{"compound": "LaCo₄B₄(001) surface", "space_group": "No. 86", "system": "7.5 Å film", "method": "r2SCAN", "surface energy [J m-2]": 2.4}